Simulation summary

BaPtGa (space group P63/mmc) (on the lattice of SrPtGa) was studied in HSE06, where its theoretical band gap equals 0.00 eV.